* molybdenum deposition on the (321) face of Mo by thermal ALD cycles of (η⁵-C5H5)Mo(CO)2(NO)/O2/H2, doses: 10 Pa for 2 s then 100 Pa for 10 s then 100 Pa for 10 s, with 5 s purges: a mean-field microkinetic model on r2SCAN+rVV10//rev-vdW-DF2 (worse than guessing on published processes) (remark: this model missed its lab check; every site acts as a step edge in the model; the model has no sink for the precursor's carbon, so any that stays limits growth; saturation is unsure, as dense layers rebuild the surface; self-limited growth) net Mo growth per cycle (400 °C) 5.2 atoms/nm²